Simulation summary

With GGA-PBEsol, we obtain for B segregated at the Σ9 (221)[1-10] symmetric tilt grain boundary in fcc Cu (1 solute atom per 0.77 nm²) (remark: the same calculation in r2SCAN missed its lab check) a segregation energy at the most stable site, relative to an interstitial site in bulk Cu (negative = favorable segregation) of -1.43 eV.